{"compound": "O vacancy near the nitrided SiO2/4H-SiC interface (polar faces)", "system": "5.6 Å into the amorphous SiO2 from interface 1, the Si face, (0001), of 4H-SiC against nitrided SiO2, total charge +1, reaction: Si-H-Si → Si-Si + H on a nearby anion", "method": "HSE06", "remark": "one path at one site in one model; not checked against measurements", "forward reaction barrier [eV]": 2.54, "reverse reaction barrier [eV]": 2.06, "total-energy change from initial to final state [eV]": 0.47}